First-principles data

In3Pd (Cmcm, no. 63) was studied in r²SCAN, where its total magnetic moment per atom equals 0.00 μB/atom.
Within r²SCAN, Sr2AgZn7 (P-4m2) is found to have a total magnetic moment per atom of 0.00 μB/atom.
Ti4ZrN (C2/c, no. 15) was studied in GGA-PBEsol, where its total magnetic moment per atom equals 0.00 μB/atom.
Within LDA, Zr3Ge (P42/n, no. 86) is found to have a total magnetic moment per atom of 0.00 μB/atom.
yttrium hafnate pyrochlore was studied in r²SCAN, where its total magnetic moment per atom equals 0.00 μB/atom.
Within r²SCAN, zinc-blende ZnS is found to have a total magnetic moment per atom of 0.00 μB/atom.
FeTc2Ge5 (P-4n2, no. 118) was studied in r²SCAN, where its total magnetic moment per atom equals 0.00 μB/atom.
GaPSe2S2 (P222) was studied in r²SCAN+rVV10, where its total magnetic moment per atom equals 0.00 μB/atom.
SnLaO (P4/nmm, no. 129) was studied in rev-vdW-DF2, where its total magnetic moment per atom equals 0.00 μB/atom.
Within r²SCAN+rVV10, byströmite (magnesium antimonate) is found to have a total magnetic moment per atom of 0.00 μB/atom.
Within r²SCAN+rVV10, SnThSe (P4/nmm, no. 129) is found to have a total magnetic moment per atom of 0.00 μB/atom.
Within r²SCAN, Bi2Sr3BaO (I4mm, no. 107) is found to have a total magnetic moment per atom of 0.00 μB/atom.
Within r²SCAN+rVV10, Zn2Sn2As3N (C2) is found to have a total magnetic moment per atom of 0.00 μB/atom.
Within r²SCAN+rVV10, AlInCdTe4 (I-4, no. 82) is found to have a total magnetic moment per atom of 0.00 μB/atom.
Within r²SCAN+U, Ca8La8Co7InNb8O48 (P1) is found to have a total magnetic moment per atom of 0.03 μB/atom.
Within r²SCANh, InCu16B15Se32 (I-4, no. 82) is found to have a total magnetic moment per atom of 0.00 μB/atom.
Al2GeO6H2 (Pna21, no. 33) was studied in r²SCAN, where its total magnetic moment per atom equals 0.00 μB/atom.
Within r²SCAN+rVV10, Tl2Li2GeTe4 (Ibam, no. 72) is found to have a total magnetic moment per atom of 0.00 μB/atom.
AlGa2AsSe3 (P1, no. 1) was studied in r²SCAN, where its total magnetic moment per atom equals 0.00 μB/atom.
Within r²SCAN+rVV10, La2PbBr2 (P-3m1, no. 164) is found to have a total magnetic moment per atom of 0.00 μB/atom.
Within r²SCANh, Nb8GaY7O32 (P1, no. 1) is found to have a total magnetic moment per atom of 0.00 μB/atom.
Within r²SCAN+rVV10, Er2SiBr2 (P-3m1) (remark: 4f moments left out) is found to have a total magnetic moment per atom of 0.00 μB/atom.
Within r²SCAN, Sr8Mn4Ge7SiO4S24 (Cm) is found to have a total magnetic moment per atom of 0.00 μB/atom.
Within r²SCAN, Hf2Co2Ga (P4/mbm) is found to have a total magnetic moment per atom of 0.00 μB/atom.
Within HSE, TbGa3(BO3)4 (terbium gallium borate) (R32, no. 155) (remark: 4f moments left out) is found to have a total magnetic moment per atom of 0.00 μB/atom.
GeSbSe (C2/m, no. 12) was studied in r²SCAN+D4, where its total magnetic moment per atom equals 0.00 μB/atom.
GaMnBaF7 (C2/c, no. 15) was studied in r²SCAN+U, where its total magnetic moment per atom equals 0.00 μB/atom.
ordered Mg0.2Zn0.8Te (I-4, no. 82) was studied in r²SCAN+rVV10, where its total magnetic moment per atom equals 0.00 μB/atom.
Within r²SCAN, ScAuO2 (P63/mmc, no. 194) is found to have a total magnetic moment per atom of 0.00 μB/atom.
ordered Hg0.25Cd0.75S (P-43m, no. 215) was studied in r²SCAN+rVV10, where its total magnetic moment per atom equals 0.00 μB/atom.
Zr3AsTe3 (P21/m, no. 11) was studied in r²SCAN, where its total magnetic moment per atom equals 0.00 μB/atom.
Within r²SCAN, GaPt4Ni4 (I4/mmm, no. 139) is found to have a total magnetic moment per atom of 0.41 μB/atom.